Calculated properties

PBEsol ΔSCF on r2SCAN+rVV10 geometries predicts that a surface Ir atom (bonded to 9 Ir, and to W of the adsorbate; 0.2 Å above the adsorbate-free surface's top heavy atom; one of 2 alike) beside the adsorbed product of the step WCl4* → WCl3* + Cl* (earlier: WCl5 dissociates at its bond to Cl) on pristine iridium (111) substrate (coverage 0.98 per nm²) (remark: its lab check passed, but had no case like this; the product may have lower forms) has an Ir 4f7/2 BE (vs. EF, one-point calibration to experiment) of 60.66 eV and an Ir 4f7/2 binding energy shift relative to the substrate peak of -0.15 eV.